Q: What does PBE0-D3(BJ)//ωB97X-D3(BJ) give for the gas-phase dissociative ionization e⁻ + TeH(OSiMe3) → TeH + OSiMe3⁺ (rearranged) + 2 e⁻ (remark: not checked against measurements)?
A: The Eth (thermochemical, 0 K) is 8.57 eV.

Q: What does PBE0-D3(BJ)//ωB97X-D3(BJ) give for the gas-phase electron-impact dissociative ionization V(NH2)4 + e⁻ → NH2⁺ + V(NH2)3 + 2e⁻ (remark: not checked against measurements)?
A: The Eth (thermochemical, 0 K) is 14.29 eV.

Task: estimate the ωB97M-V//ωB97X-D3(BJ) result for the gas-phase ion-pair formation e⁻ + AlCl2(SMe) → AlCl2⁺ + SMe⁻ + e⁻ (remark: not checked against measurements).
Answer: Eth (thermochemical, 0 K) 9.76 eV

Q: What does ωB97M-V//ωB97X-D3(BJ) give for the gas-phase dissociative ionization e⁻ + GeFCl2 → GeCl2⁺ + F + 2 e⁻ (remark: not checked against measurements)?
A: The Eth (thermochemical, 0 K) is 13.24 eV.

Q: What does PBE0-D3(BJ)//ωB97X-D3(BJ) give for the reaction AsH2I(g) + e⁻ → AsHI⁻(g) + H(g) (remark: not checked against measurements)?
A: The Eth (thermochemical, 0 K) is 1.18 eV.

Q: What does ωB97M-V//ωB97X-D3(BJ) give for the reaction GaH2(PH3)(g) + e⁻ → GaH(PH3)⁻(g) + H(g) (remark: not checked against measurements)?
A: The Eth (thermochemical, 0 K) is 1.75 eV.

Task: estimate the PBE0-D3(BJ)//ωB97X-D3(BJ) result for the gas-phase dissociative ionization e⁻ + Ru(allyl)I(CO)3 → Ru(allyl)I(CO)2⁺ + CO + 2 e⁻ (remark: not checked against measurements).
Answer: Eth (thermochemical, 0 K) 9.32 eV

Q: What does CCSD(T)//ωB97X-D3(BJ) give for gas-phase BH3⁺ production via e⁻ + BH3(PH3) → BH3⁺ + PH3 + 2e⁻ (remark: not checked against measurements)?
A: The Eth (thermochemical, 0 K) is 12.88 eV.

Q: What does ωB97M-V//ωB97X-D3(BJ) give for the gas-phase dissociative electron attachment e⁻ + MoCl5(NMe3) → MoCl4(NMe3)⁻ + Cl (remark: not checked against measurements; far from the other functionals)?
A: The Eth (thermochemical, 0 K) is -1.32 eV.

Task: estimate the r²SCAN-D4//ωB97X-D3(BJ) result for the EI fragmentation pathway CS + e⁻ → C⁺ + S + 2e⁻ (gas phase) (remark: not checked against measurements).
Answer: Eth (thermochemical, 0 K) 18.89 eV

Q: What does r²SCAN-D4//ωB97X-D3(BJ) give for the gas-phase dissociative ionization e⁻ + IrCp(CO)(NH3) → Ir(CO)(NH3) + Cp⁺ + 2 e⁻ (remark: not checked against measurements)?
A: The Eth (thermochemical, 0 K) is 11.04 eV.

Task: estimate the ωB97M-V//ωB97X-D3(BJ) result for the gas-phase ion-pair formation e⁻ + AcOMe → CH3C(O)OCH2⁺ + H⁻ + e⁻ (parent molecule: methyl acetate) (remark: not checked against measurements).
Answer: Eth (thermochemical, 0 K) 10.56 eV

Q: What does ωB97M-V//ωB97X-D3(BJ) give for the gas-phase dissociative electron attachment e⁻ + GaPhCl2 → GaCl2⁻ + Ph (remark: not checked against measurements)?
A: The Eth (thermochemical, 0 K) is 0.56 eV.

Q: What does B2GP-PLYP-D3(BJ)//ωB97X-D3(BJ) give for the gas-phase ion-pair formation e⁻ + CHF2OCH3 → CHF2⁻ + OCH3⁺ (rearranged) + e⁻ (parent molecule: difluoromethyl methyl ether) (remark: not checked against measurements)?
A: The Eth (thermochemical, 0 K) is 10.79 eV.

Q: What does ωB97M-V//ωB97X-D3(BJ) give for the gas-phase ion-pair formation e⁻ + BF3(OMe2) → BF3⁻ + Me2O⁺ + e⁻ (remark: not checked against measurements)?
A: The Eth (thermochemical, 0 K) is 10.92 eV.

Task: estimate the ωB97M-V//ωB97X-D3(BJ) result for the ionizing collision of an electron with a free HfF2 molecule producing HfF + F⁺ + 2e (remark: not checked against measurements; the spin-orbit correction may lower a closed shell slightly too much).
Answer: Eth (thermochemical, 0 K) 24.14 eV

Task: estimate the ωB97M-V//ωB97X-D3(BJ) result for SCl(g) + e⁻ → S⁻(g) + Cl(g) (remark: not checked against measurements).
Answer: Eth (thermochemical, 0 K) 0.88 eV

Task: estimate the CCSD(T)//ωB97X-D3(BJ) result for the gas-phase dissociative electron attachment e⁻ + Et2O → CH3CHOCH2CH3⁻ + H (parent molecule: diethyl ether) (remark: not checked against measurements).
Answer: Eth (thermochemical, 0 K) 4.19 eV

Q: What does PBE0-D3(BJ)//ωB97X-D3(BJ) give for the gas-phase dissociative ionization e⁻ + SiCl(NH2)2 → SiCl(NH2)⁺ + NH2 + 2 e⁻ (remark: not checked against measurements)?
A: The Eth (thermochemical, 0 K) is 11.42 eV.

Q: What does PBE0-D3(BJ)//ωB97X-D3(BJ) give for the gas-phase dissociative ionization e⁻ + AlCl(NHtBu) → AlCl + NHtBu⁺ (rearranged) + 2 e⁻ (remark: not checked against measurements)?
A: The Eth (thermochemical, 0 K) is 7.22 eV.

Task: estimate the B2GP-PLYP-D3(BJ)//ωB97X-D3(BJ) result for the electron-impact fragmentation of CBr3I gas into the cation CBr3⁺ and the atomic anion I⁻ (remark: not checked against measurements).
Answer: Eth (thermochemical, 0 K) 6.51 eV

Task: estimate the r²SCAN-D4//ωB97X-D3(BJ) result for the gas-phase dissociative electron attachment e⁻ + In(O)Me → InMe⁻ + O (remark: not checked against measurements).
Answer: Eth (thermochemical, 0 K) 3.31 eV

Q: What does PBE0-D3(BJ)//ωB97X-D3(BJ) give for the EI fragmentation pathway LuH + e⁻ → Lu⁺ + H + 2e⁻ (gas phase) (remark: not checked against measurements)?
A: The Eth (thermochemical, 0 K) is 8.50 eV.

Task: estimate the r²SCAN-D4//ωB97X-D3(BJ) result for the reaction ReH4(g) + e⁻ → ReH3⁺(g) + H(g) + 2e⁻ (remark: not checked against measurements).
Answer: Eth (thermochemical, 0 K) 10.53 eV